r²SCAN run on tetragonal Co3GaMn2Ni2 (#99) finished: magnetic moment = 1.7 μB per atom